Calculations on Zn2SnTeSe3 (space group Cm) with HISS+SOC yield a mean electron mass of 0.17 electron masses.

Calculations on Ac4N2Te3 (space group C2/m) with DFT (PBEsol) yield a mean electron mass of 0.41 electron masses.

Calculations on Cd4Mg2Se5Te (space group Cm) with BLYP+D3(BJ) yield a mean electron mass of 0.12 electron masses.

With WC, we obtain for ordered Cd0.2Mg0.6Zn0.2S0.4Te0.6 (space group Cm) a mean electron mass of 0.15 electron masses.